Computed values

Cs5P2Br2 [Cmce] by r2SCAN+rVV10 => magnetic moment per atom 0.1 μ_B/atom
Br8 K1 Pu1 Sn2 [P2/m] by r2SCAN+rVV10 => magnetic moment per atom 0.4 μ_B/atom
Co2 Fe3 Pt3 [Immm] by r2SCAN => magnetic moment per atom 1.8 μ_B/atom
CrNi6Sb [P4/mmm] by r2SCAN => magnetic moment per atom 0.4 μ_B/atom
Co1 Na1 O4 Pa1 [Imma] by r2SCAN+U => magnetic moment per atom 0.0 μ_B/atom
Cd1 Co1 F6 Sr1 [P-31c] by r2SCAN+U => magnetic moment per atom 0.3 μ_B/atom
Cr2 Se4 V1 [C2/m] by r2SCAN => magnetic moment per atom 0.0 μ_B/atom
Br4 I2 Rb2 Re1 [I4/m] by r2SCAN+rVV10 => magnetic moment per atom 0.0 μ_B/atom
Rh1 Y4 [I4_1/amd] by r2SCAN => magnetic moment per atom 0.2 μ_B/atom
Np1 O12 Pu3 Rb4 [Immm] by r2SCAN => magnetic moment per atom 0.0 μ_B/atom
Ru1 Si2 Ti1 Y2 [P-4m2] by r2SCAN => magnetic moment per atom 0.1 μ_B/atom
Cs2Co2Mo3O12 [P212121] by r2SCAN+U => magnetic moment per atom 0.0 μ_B/atom
Mo1 O7 P2 [P2_1] by r2SCAN+U => magnetic moment per atom 0.2 μ_B/atom
tavorite Fe(SO4)F [P-1] by r2SCAN+U => magnetic moment per atom 0.0 μ_B/atom
Sr2EuOsO6 [P21/c] by r2SCAN => magnetic moment per atom 0.0 μ_B/atom
Ag1 Cs1 F6 Rb2 [P2_1/c] by r2SCAN => magnetic moment per atom 0.0 μ_B/atom
Cr2 Nb1 Se6 [C2/m] by r2SCAN+rVV10 => magnetic moment per atom 0.6 μ_B/atom
Cl8 Cu2 K1 Tc1 [P-1] by r2SCAN+U+rVV10 => magnetic moment per atom 0.0 μ_B/atom
Fe3 Gd2 Si5 [P4/mnc] by r2SCAN => magnetic moment per atom 0.0 μ_B/atom
CsBaCrO4 [P21/m] by r2SCAN+U => magnetic moment per atom 0.1 μ_B/atom
Br1 Cl6 H1 Tc1 [P1] by r2SCAN+rVV10 => magnetic moment per atom 0.0 μ_B/atom
Mn3 Rh1 [Immm] by r2SCAN => magnetic moment per atom 0.0 μ_B/atom
Bi1 O1 Sc4 Sn1 [Cmcm] by r2SCAN => magnetic moment per atom 0.0 μ_B/atom
ZrCoSn [Pnma] by r2SCAN => magnetic moment per atom 0.0 μ_B/atom